DFT results

PBEsol on HSE06 geometries gives a vacancy of C in 3C-SiC in F-43m (3C polytype, charge +1, spin 1/2, about Cs symmetry, nucleus: Si with 3 C at 1.86 to 1.90 Å, 3.04 Å from the atom with the most spin) (remark: not a gapped ground state in this method) a net spin on the atom (in its Voronoi cell) of 0.067 electrons.
harmonic transition-state theory on optB88-vdW//rev-vdW-DF2 gives the surface reaction CO2* → CO* + O* on the Si-terminated MnP-type RhSi(011) surface (axes b < a < c) (remark: the same calculation in rev-vdW-DF2 missed its lab check on barriers) a log10 of the forward rate constant in s⁻¹ (200 °C) of 7.7, a log10 of the forward rate constant in s⁻¹ (300 °C) of 8.7, a log10 of the forward rate constant in s⁻¹ (400 °C) of 9.5, a log10 of the backward rate constant in s⁻¹ (300 °C, per site at unit coverages) of 10.6 and a log10 of the reaction probability per collision from the gas (300 °C) of -0.9.
transition-state theory on rev-vdW-DF2//r2SCAN+rVV10 predicts that the reaction HfCp(NMe2)3 → C11H22HfN3* + H* (by C-H scission; HfCp(NMe2)3 = (cyclopentadienyl)tris(dimethylamido)hafnium) at a full inhibitor layer of acetic acid (bound by AcOH → C2H3O2* + ½ H2; 6.7 per nm²) on clean (111) surface of copper (1.48 nm² cell, gas at 10 Pa) (remark: not checked against measurements; the inhibitors move aside, over an unknown barrier; with estimated vibrations) has a Arrhenius activation energy of the reaction from the adsorbed state (250 °C) of 2.30 eV, a log10 of the rate constant of the reaction from the adsorbed state in s⁻¹ (250 °C) of -9.5 and a log10 of the reaction probability per collision (250 °C) of -24.9.
transition-state theory on optB88-vdW//r2SCAN+rVV10 predicts that dichlorobis(cyclopentadienyl)hafnium adsorbed on a full inhibitor layer of (dimethylamino)trimethylsilane (bound by SiMe3(NMe2) → SiC5H14N* + ½ H2; 1.9 per nm²), less one molecule per cell, on clean (0001) surface of ruthenium (1.57 nm² cell, gas at 10 Pa) (remark: not checked against measurements; with estimated vibrations) has a log10 of the equilibrium fractional coverage by the intact molecule, ignoring reactions (250 °C) of -0.3.
PBEsol ΔSCF on r2SCAN+rVV10 geometries gives a C atom (in C14H17Ru; bonded to H, 2 C and Ru, and to Ru of the surface) of reacted Ru(EtCp)2 (split into C14H17Ru (on Al and Ru) and H (on Ru)) on bare RuAl (110) substrate (coverage 1.00 per nm²) (remark: not checked against measurements; other products may be lower) a core-level C 1s binding-energy shift (relative to C bonded to H, 2 C and Ru in gaseous Ru(EtCp)2, 1.43, 1.43 and 2.18 Å from its heavy neighbours, after adding the adsorbate-free surface's work function) of -0.55 eV.
LC-ωPBE-D3(BJ)/SMD//B3LYP-D4 predicts that the wet-chemical oxidation of silicon by an aqueous NH3/H2O2 mixture as modeled at the Si-Si bond of the Si(OH)3-SiH3 cluster (3 further explicit waters, etchant at 1 mol/L, its parts already together, multistep oxidation) (remark: this method missed its lab check; the change with temperature is unreliable) has a log10 of the Eyring rate per bond in s⁻¹ (80 °C, 1 mol/L of preassociated etchant) of -0.3.
PBEsol gives the Si adatom on Si-terminated C54 TiSi2(111) (top atoms shifted to the lowest form found in the cut's own cell, with a the shortest axis and c the longest) (remark: not checked against measurements) an effective formation energy (against the bulk, stoichiometric crystal at 300 °C) of 0.53 eV.
PBEsol on HSE06 geometries gives the vacancy-O pair (V(Si)–O(i)) in β-Si3N4 (charge -3, spin 1/2, about Cs symmetry, nucleus: N with 1 O at 1.33 Å and 2 Si at 1.75 Å, 1.33 Å from the atom with the most spin) an isotropic ¹⁴N hyperfine coupling a of 17.3 MHz, an axial ¹⁴N hyperfine coupling b (A∥ = a + 2b) of 13.4 MHz, a quadrupole coupling eQVzz/h of ¹⁴N of 3.77 MHz and a net spin on the atom (in its Voronoi cell) of 0.264 electrons.
r2SCAN-D4//ωB97X-D3(BJ) predicts that the gas-phase dissociative ionization e⁻ + nHexNH2 → NH2CH2CH2CH2CH2 + C2H5⁺ + 2 e⁻ (parent molecule: hexylamine) has a thermochemical threshold energy at 0 K of 11.61 eV.
r2SCAN gives C on N's site next to a vacancy of N in BN in F-43m (charge +2) a Bader charge of B (one atom 3.0 Å from the defect's centre) of 2.19 e, a Bader charge of N (mean over 4 atoms 3.3 Å from the defect's centre) of -2.19 e and a Bader charge of N (one atom 3.8 Å from the defect's centre) of -2.19 e.
PBEsol on rescaled r2SCAN geometries predicts that a free-standing (100) nanofilm (thickness 2.99 nm) of Al in Fm-3m, No. 225 (15 atomic layers, 300 K, current along [011]) (remark: not checked against measurements) has a ballistic conductance per width of 52.5 G₀/nm, a ballistic conductance per cross-sectional area of 1.35 ×10¹⁵ S/m², a ratio to the bulk's ballistic conductance per area of 0.927 and a ratio to the bulk's conductivity (at the same constant relaxation time) of 0.866.
B2GP-PLYP-D3(BJ)//ωB97X-D3(BJ) predicts that the gas-phase ion-pair formation e⁻ + SnCl4(NCMe) → SnCl4⁻ + MeCN⁺ + e⁻ (NCMe: acetonitrile) (remark: not checked against measurements) has a thermochemical threshold energy at 0 K of 9.93 eV.
r2SCAN + a Boltzmann size-effect model predicts that cubic Laves phase Al2La in Fd-3m, No. 227 ((110) top surface, current along [1-10], single crystal with fully diffuse surfaces) (remark: not checked against measurements; its bulk resistivity comes from a calculation that missed its lab check) has a thin-film resistivity at 295 K (5 nm thick) of 65.0 μΩ cm, a thin-film resistivity at 295 K (10 nm thick) of 57.9 μΩ cm and a thin-film resistivity at 295 K (20 nm thick) of 54.5 μΩ cm.
rev-vdW-DF2 gives stepped Ir(211) with one Ir atom at a depth of 4.6 Å replaced by P (remark: this method missed its lab check on pure metals) a substitution energy (P taken from gaseous PH3 minus 3/2 H2, Ir returned to solid Ir) of 1.07 eV.
RPBE//r2SCAN+rVV10 gives the reaction H(g) → H(surface) on initially unpassivated nickel (110) surface with hydrogen adsorbed to an areal density of 5.9 atoms/nm² (0.68 nm² cell) (remark: r2SCAN+rVV10 missed its lab check; its electronic state is in doubt) a mean reaction energy (from zero up to this coverage) of -2.54 eV.
PBEsol + Boltzmann transport gives L12 Ni3Si (remark: the same calculation in r2SCAN missed its lab check) a phonon-limited resistivity at 295 K of 34.7 μΩ cm, a phonon-limited resistivity at 373 K of 41.0 μΩ cm and a phonon-limited resistivity at 673 K of 56.6 μΩ cm.
DD-PBE0 predicts that a peroxide defect formed by hole self-trapping (charge state +2) in amorphous In-Ga-Zn-O (In:Ga:Zn = 1:4:1) (on atoms within a few Å of an O site at the top of the valence band, originally bonded to Ga at 1.86 Å, Zn at 2.01 Å, Zn at 2.03 Å, Zn at 2.19 Å) (remark: a learned potential made the glass; not checked against measurements, and a related check on crystals missed; one site in one model) has a transition level below conduction band (+2/0) of 2.53 eV and a transition level above valence band (+2/0) of 1.60 eV.
LAK on r2SCAN geometries predicts that an O atom (bonded to 2 In and 1 Ga; 2.80 Å from the defect) at an O vacancy holding one H (charge -1; as H on metal; the missing O was bonded to 1 In, 1 Ga and 1 Zn; nearest metals Zn at 1.6 Å, Ga at 2.1 Å, In at 2.7 Å, In at 3.6 Å and In at 3.7 Å) in InGaZnO4 (amorphous, low density, 5.24 g/cm³) (remark: such values missed their lab check; a learned potential made the glass; metals trap two of the electrons, and in HSE06 such forms are almost never as stable as charge +1; includes a lasting rearrangement of the glass) has a quadrupole coupling C_Q of ¹⁷O of 4.95 MHz.
RPBE at r2SCAN's lattice predicts that Si on Zr's site next to interstitial O in monoclinic ZrO2 in P21/c (charge 0, at a 3-fold site of O, C1 symmetry) (remark: the structure may be metastable in r2SCAN) has a bond length O-O (at the defect) of 1.466 Å and a bond length Si-O (the shortest at the defect) of 1.675 Å.
a collision-limit estimate on PBE0-D3(BJ) predicts that the gas-phase reaction MnCp(vtms)(CO)2 → MnCp(CO)2 + SiMe3(vinyl) (vtms: vinyltrimethylsilane) (remark: not checked against measurements; a ground state's spin is unsure) has a log10 of an upper bound on the high-pressure rate constant in s⁻¹ (200 °C) of 8.2, a log10 of an upper bound on the high-pressure rate constant in s⁻¹ (300 °C) of 10.5 and a log10 of an upper bound on the high-pressure rate constant in s⁻¹ (400 °C) of 12.1.
r2SCAN+rVV10 gives a free-standing (111) film of 5 cation layers cut from cubic (fluorite, Fm-3m) CeO2 (with 3 H2O taken up on each face per 51 Å² cell) (remark: not checked against measurements; sensitive to the arrangement of H) a spacing between cation layers 1 and 2 (counted from the face with the higher vacuum level) of 3.126 Å, a spacing between cation layers 2 and 3 (counted from the face with the higher vacuum level) of 3.135 Å, a spacing between cation layers 3 and 4 (counted from the face with the higher vacuum level) of 3.135 Å and a spacing between cation layers 4 and 5 (counted from the face with the higher vacuum level) of 3.125 Å.
PBE0-D3(BJ)//ωB97X-D3(BJ) gives the product complex of the gas-phase protolysis RhCl3 + HI → RhCl2I + HCl (singlet) (remark: not checked against measurements; a ground state's spin is unsure) an enthalpy at 298 K relative to the separated reactants of -104.2 kJ/mol.
CCSD(T)//PBE0-D3(BJ) gives the gas-phase reaction MoOCl4 + NH3 → MoOCl3(NH2) + HCl (remark: not checked against measurements) a reaction enthalpy at 298 K of 8.7 kJ/mol.
transition-state theory on HSE06-D3(BJ)//r2SCAN+rVV10 predicts that the reaction SiH2Cl2(g) → SiHCl2* + H* (dissociative adsorption) at the two atoms of one dimer (bare Si and bare Si) on clean Si(001)-2×1 (2.36 nm² cell) (remark: r2SCAN+rVV10 missed its lab check on barriers) has a log10 of the rate of crossing the barrier in s⁻¹ (from the gas at 1 Torr, per free site, 400 °C) of 3.6, a log10 of the rate of crossing the barrier in s⁻¹ (from the gas at 1 Torr, per free site, 600 °C) of 3.1, a log10 of the rate of crossing the barrier in s⁻¹ (from the gas at 1 Torr, per free site, 800 °C) of 2.9, a log10 of the rate of crossing the barrier in s⁻¹ (from the gas at 1 Torr, per free site, 1000 °C) of 2.7, a log10 of the rate constant of crossing the barrier in s⁻¹ (from the adsorbed state, 400 °C) of 11.0 and a log10 of the rate constant of crossing the barrier in s⁻¹ (from the adsorbed state, 600 °C) of 11.3.
r2SCAN-D4/SMD//B3LYP-D4 predicts that Si-O bond breaking by NH3 in the water-solvated Si(CH3)(OH)2-OSiH3 cluster model of a low-permittivity organosilicate (3 further explicit waters, etchant at 1 mol/L, associative path) (remark: this method missed its lab check) has a Gibbs energy of the reactant complex relative to the separated reactants (25 °C) of 15.6 kJ/mol, a Gibbs energy of the first transition state relative to the separated reactants (Si-N forms, 25 °C) of 57.3 kJ/mol, a Gibbs energy of the intermediate relative to the separated reactants (adduct, 25 °C) of 54.3 kJ/mol, a Gibbs energy of the second transition state relative to the separated reactants (Si-O breaks, 25 °C) of 100.4 kJ/mol and a Gibbs energy of the product complex relative to the separated reactants (25 °C) of 66.9 kJ/mol.
r2SCAN predicts that a free-standing (111) nanofilm (thickness 1.81 nm) of Ta in Im-3m, No. 229 (19 atomic layers) (remark: magnetic here, unlike the bulk, perhaps spuriously) has a relaxed interlayer spacing (layers 1 and 2 from the top) of 0.748 Å, a relaxed interlayer spacing (layers 2 and 3 from the top) of 0.781 Å and a relaxed interlayer spacing (layers 3 and 4 from the top) of 1.095 Å.
r2SCAN predicts that a Si vacancy near the interface of SiO2 on 4H-SiC(11-20) (0.7 Å into the 4H-SiC from interface 2, at a site bonded to 3 C + 1 O, Fermi level at the VBM of 4H-SiC, against Si) (remark: one site in one model; the defect moves or rebonds away from this site; includes a wider rearrangement of the stack; probably a metastable form; not checked against measurements) has a formation energy (charge -2) of 7.83 eV.
r2SCAN+rVV10 gives the band of the Si-O stretch of OH bonded to Si (mixed with the motion of the slab's own bonds; 2 modes per cell) at the reacting site after the step O-H* + HfBr4 → O-HfBr3* + HBr on hydroxylated (101) face of α-cristobalite SiO2 with 4.9 OH nm⁻² present as single silanols (1.6 nm² cell) (remark: not checked against measurements; the product may have lower forms) an infrared intensity (per cell, field normal to the surface) of 41 km/mol.
r2SCAN-D4//PBE0-D3(BJ) gives the gas-phase reaction CrCp2 + HF → CrCpF + CpH (remark: not checked against measurements; the saddle lies below the separated products; a ground state's spin is unsure; the products need a change of spin; the barrier from the reactants' complex may be much higher) an activation enthalpy at 298 K (one step, from separated reactants) of 69.8 kJ/mol.
HSE06 ΔSCF predicts that a Hf atom (bonded to 7 O at 2.08 to 2.33 Å; 5.7 Å into the amorphous HfO2 from the interface) in a stack of a-HfO2/a-InGaZnO4 stack (remark: atoms' shifts narrowly missed their lab check; one small model of the interface; the frozen core made Hf's shifts 21% too large in test molecules) has a core-level Hf 4f binding-energy shift (relative to the mean line inside the amorphous HfO2) of 0.18 eV.
r2SCAN+rVV10 predicts that TiBr4 adsorbate on a clean TiO2(101) substrate (anatase phase) (coverage 0.86 per nm², intact) (remark: not checked against measurements) has an adsorption energy (negative if bound) of -1.76 eV.
r2SCAN-D4/SMD//B3LYP-D4 gives the aqueous oxidation of the Si-Si bond of SiH2(SiH3)-SiH3 (a cluster model of silicon) by H2O2 with HCl (3 further explicit waters, etchant at 1 mol/L, its parts already together, one-step oxidation) (remark: this method missed its lab check) a Gibbs energy of the reactant complex relative to the separated reactants (25 °C) of 29.6 kJ/mol, a Gibbs energy of the transition state relative to the separated reactants (2 Si-O bonds form, Si-Si breaks, O-O breaks and H transfer, 25 °C) of 90.3 kJ/mol and a Gibbs energy of the product complex relative to the separated reactants (25 °C) of -455.7 kJ/mol.